[r2SCAN meta-GGA] PtB (platinum monoboride) (P-3m1): electron–phonon coupling constant λ = 0.11, Σλ_ν/λ for the three lowest phonon branches (ν = 1–3) = 64 %, superconducting critical temperature Tc = 0.00 K, superconducting critical temperature Tc (anisotropic calculation) = 0.00 K, electronic specific heat coefficient γ including electron-phonon enhancement = 0.47 mJ/(K² mol of formula units), N(EF) for both spins = 0.09 per eV per atom
[r2SCAN meta-GGA] anticotunnite magnesium silicide: electron–phonon coupling constant λ = 0.23, Σλ_ν/λ for the three lowest phonon branches (ν = 1–3) = 28 %, superconducting critical temperature Tc = 0.00 K, superconducting critical temperature Tc (anisotropic calculation) = 0.00 K, electronic specific heat coefficient γ including electron-phonon enhancement = 1.0 mJ/(K² mol of formula units), N(EF) for both spins = 0.12 per eV per atom